DFT results

Task: estimate the PET-OMat-S+D3(BJ) (machine-learned potential) result for cubic STO (+2% [110] uniaxial strain).
Answer: E(ε) − E(0) 4.062 meV/atom and σ_uniaxial (tensile > 0) 5.369 GPa

Task: estimate the PBEsol result for K₃Bi₂ (C2/c, no. 15).
Answer: mean distance between the potassium site and the 10 closest atoms 3.812 angstrom